Simulation summary

Within r2SCAN meta-GGA, Au$_3$InAl [P2$_1$/m, monoclinic] is found to have an Au–Al nearest-neighbor distance of 2.62 angstrom and an Au–In nearest-neighbor distance of 2.77 angstrom.
Re6P13 [R-3] was studied in r2SCAN meta-GGA, where its first-neighbor distance r(P–P) equals 2.16 angstrom and its Re–P nearest-neighbor distance equals 2.28 angstrom.
Within r2SCAN meta-GGA, silver nitrate [P2$_1$2$_1$2, orthorhombic] is found to have a N–O nearest-neighbor distance of 1.26 angstrom and an Ag–O nearest-neighbor distance of 2.39 angstrom.
Within r2SCAN meta-GGA, BaMnP$_2$S$_8$ [P$\bar{3}$, trigonal] is found to have a P–S nearest-neighbor distance of 2.00 angstrom, a Mn–S nearest-neighbor distance of 2.37 angstrom and a Ba–S nearest-neighbor distance of 3.42 angstrom.
Sc$_4$Ni$_2$IrCu [R$\bar{3}$m, rhombohedral] was studied in r2SCAN meta-GGA, where its Sc–Ni nearest-neighbor distance equals 2.73 angstrom, its Sc–Ir nearest-neighbor distance equals 2.75 angstrom and its Sc–Cu nearest-neighbor distance equals 2.77 angstrom.
BaLaNi2As2 [P-3m1] was studied in r2SCAN meta-GGA, where its Ni–As nearest-neighbor distance equals 2.40 angstrom, its La–Ni nearest-neighbor distance equals 3.14 angstrom and its Ba–As nearest-neighbor distance equals 3.39 angstrom.
Within r2SCAN meta-GGA, SrRh2Cu [R3m] is found to have a first-neighbor distance r(Rh–Rh) of 2.50 angstrom, a Rh–Cu nearest-neighbor distance of 2.55 angstrom and a Sr–Rh nearest-neighbor distance of 2.94 angstrom.
CaCoGe$_2$ [Cmcm, orthorhombic] was studied in r2SCAN meta-GGA, where its Co–Ge nearest-neighbor distance equals 2.27 angstrom and its Ca–Ge nearest-neighbor distance equals 3.11 angstrom.
Sr3Si4 [Immm] was studied in r2SCAN meta-GGA, where its first-neighbor distance r(Si–Si) equals 2.41 angstrom and its Sr–Si nearest-neighbor distance equals 3.24 angstrom.
HfTiZn$_3$ [Cmcm, orthorhombic] was studied in r2SCAN meta-GGA, where its first-neighbor distance r(Zn–Zn) equals 2.44 angstrom, its Ti–Zn nearest-neighbor distance equals 2.66 angstrom and its Hf–Zn nearest-neighbor distance equals 2.87 angstrom.
Pd$_2$RhSn [I$\bar{4}$m2, tetragonal] was studied in r2SCAN meta-GGA, where its first-neighbor distance r(Pd–Pd) equals 2.74 angstrom, its Pd–Rh nearest-neighbor distance equals 2.74 angstrom and its Pd–Sn nearest-neighbor distance equals 2.74 angstrom.
Within r2SCAN meta-GGA, plutonyl sulfate [P2$_1$/c, monoclinic] is found to have a S–O nearest-neighbor distance of 1.47 angstrom and a Pu–O nearest-neighbor distance of 1.72 angstrom.